We ran r²SCAN+rVV10 in VASP on SnCl₄ on the (0001) face of low-quartz SiO₂ bearing 9.7 geminal silanol groups per nm² (coverage 0.70 per nm², intact) (remark: this method missed its lab check) and found that its adsorption energy, defined as E(adsorbate/surface) − E(surface) − E(free adsorbate) is -0.65 eV.

We ran RPBE-D3//r²SCAN+rVV10 on WCl5 adsorbed on Si(100)-(2×1), with one Cl on each dimer atom (coverage 0.85 per nm², intact) (remark: not checked against measurements) and found that its adsorption energy, defined as E(adsorbate/surface) − E(surface) − E(free adsorbate) is -0.38 eV.